DFT results

Crystal & System & Theory & Remark & Smallest bond length d(Ir–Ir) [angstrom] & Longest Ir–Ir bond length [angstrom] & Bond length between surface Ir and adsorbate O [angstrom] \\
\hline
bare Ir(111) surface & surface Ir atom (bonded to 9 Ir, and to O of the adsorbate; 0.1 Å above the adsorbate-free surface's top heavy atom) beside the adsorbed product of the step AlMe2(OiPr) → AlMe(OiPr)* + Me*, surface concentration Γ = 0.98 nm⁻² & r2SCAN+rVV10 & the product may have lower forms & 2.69 & 2.79 & 2.13 \\